Simulation summary

[DFT-PBE] Na6SiTe (P-6m2, No. 187): formation enthalpy = -0.26 eV/atom
[optB88-vdW] O12Sc4Ti2Zr (R-3, No. 148) (remark: doubtful: it includes the strain energy of another functional's geometry): formation enthalpy = -3.66 eV/atom
[PBE+D3(BJ)] ReSTe (R3m), sheet, 1 layer: formation enthalpy = 0.03 eV/atom
[DFT-PBE] BiLa4Sb (I4mm, No. 107): formation enthalpy = -0.83 eV/atom
[DFT-PBE] Sn4GeSi4C3 (Cm): formation enthalpy = 0.45 eV/atom
[DFT-PBEsol] Cd3Se2Te (P3m1, No. 156): formation enthalpy = -0.48 eV/atom
[r2SCAN+D3(BJ)-ATM] YLuCl6 (C2): formation enthalpy = -2.65 eV/atom
[DFT (LDA)] Sn3ZnO4 (Pmm2): formation enthalpy = -1.43 eV/atom